Mg3HfTi2N6 in C2/m, #12
functional: r²SCAN
remark: doubtful
electron effective mass: 0.44 m_e

CaZnSi2N4 in I-4
functional: r²SCAN
electron effective mass: 0.35 m_e

SnTeS4 in Pmn21, #31
functional: HISS
remark: doubtful
electron effective mass: 0.36 m_e

SiC in Cmc21
functional: PBEsol
remark: doubtful
electron effective mass: 0.49 m_e
expt.: SiC (alpha, wurtzite, P63mc): electron mass 0.6 m_e (300 K)

Rb2KAt3 in P-3m1, #164
functional: r²SCAN
electron effective mass: 0.29 m_e

InGaSe3 in C2/m, #12, freestanding sheet, 1 layer
functional: r2SCAN+D3(BJ)
remark: doubtful
electron effective mass: 0.28 m_e

Rb2GeClI2Br in Immm, #71
functional: PBEsol
electron effective mass: 0.17 m_e

InGaAl4P6 in P1
functional: r2SCAN+D3(BJ)
remark: doubtful
electron effective mass: 0.34 m_e

BeAg2SnTe2S2 in C2
functional: BEEF-vdW
electron effective mass: 0.11 m_e

ordered Ga0.8Al0.2P in R3m, #160
functional: r²SCAN
electron effective mass: 0.35 m_e

Al4NP3 in R3m, #160
functional: BEEF-vdW
electron effective mass: 0.21 m_e

scandium thiophosphate (ScPS4) in P-1, #2, freestanding sheet, 2 layers
functional: HISS
remark: doubtful: the result may have an error that comes from the set-up or the analysis
electron effective mass: 0.95 m_e